Computed values

When ZnPbS2 in P3m1 is calculated with HSE06@PBE, the calculated smallest direct gap is 2.215 eV.

We ran PBE on cubic spinel zinc gallate and found that its volume is 10.8 Å³/atom.